We ran PBEsol+D3(BJ) on the (11-20) surface of CsLaTe2 (R3m) (11.7 Å film) and found that its calculated band gap is 1.4 eV. We ran r2SCAN meta-GGA on InSnI3 (11-20) (R-3) (8.0-Å-thick slab) and found that its calculated band gap is 2.1 eV. We ran DFT (PBEsol) on BaPtZn (11-20) (P-6m2) (8.8-Å-thick slab) and found that its calculated band gap is 0.0 eV. When Rh6NiAl5 (010) (Cmmm) (6.3-Å-thick slab) is calculated with HSE06 hybrid DFT, the calculated band gap is 0.0 eV. We ran HSE03 on Ca2MgO3 (Immm) and found that its calculated band gap is 5.6 eV. We ran HSE06 hybrid DFT on LaIrGe2 (001) (Cmcm) (4.4-Å-thick slab) and found that its calculated band gap is 0.0 eV. We ran DFT (PBEsol) on Au4Cu4Sn (001) (I4/m) (4.3-Å-thick slab) and found that its calculated band gap is 0.0 eV. When the (11-20) surface of NiAgCu2Al6 (P3m1) (8.3 Å film) is calculated with DFT-LDA, the calculated band gap is 0.0 eV.